{"compound": "Sn5S4Se", "space_group": "Immm, #71", "system": "-2% biaxial strain in the (001) plane", "method": "GGA-PBE", "lattice parameter a [Å]": 4.080, "unit cell dimension b [Å]": 5.780, "lattice constant c [Å]": 21.12, "density [g/cm^3]": 5.339, "average nearest-neighbor distance ⟨dNN⟩ [Å]": 2.891, "minimum distance from Se to its nearest neighbors [Å]": 2.890}
{"compound": "PtIr", "space_group": "R-3m, #166", "method": "r²SCAN", "density [g/cm^3]": 21.74, "average nearest-neighbor distance ⟨dNN⟩ [Å]": 2.744, "lattice parameter a [Å]": 2.767, "avg. NN distance at the Ir site (12 neighbors) [Å]": 2.755}
{"compound": "zinc metasilicate", "space_group": "Ibam, #72", "system": "-1.5% biaxial strain in the (001) plane", "method": "PET-OMAD-S (machine-learned potential)", "strain energy [meV/atom]": 0.729, "avg. in-plane stress (+ = tension) [GPa]": -0.368}
{"compound": "SnRu2PbO6", "space_group": "P4/mmm, #123", "method": "rVV10", "spin polarization around the Fermi energy [%]": -8.90}
{"compound": "Cd2Ni4Si7", "space_group": "C2/m, #12", "method": "GGA-PBE", "volume per atom [Å³/atom]": 14.8}
{"compound": "CdCsIBr2", "space_group": "P4/mmm, #123", "system": "on the lattice of CsPbIBr2", "method": "r²SCAN", "remark": "doubtful", "directionally averaged hole effective mass (harmonic mean) [mₑ]": 1.385}
{"compound": "Pb2BiNbO6", "space_group": "P4/mmm", "method": "r²SCAN", "electronic DOS in a window of about ±0.2 eV centered on the Fermi energy [states/eV per atom]": 0.182}
{"compound": "GeV4C4Sn", "space_group": "P3m1, #156", "method": "MACE-MPA-0 (machine-learned potential)", "incompressibility [GPa]": 133}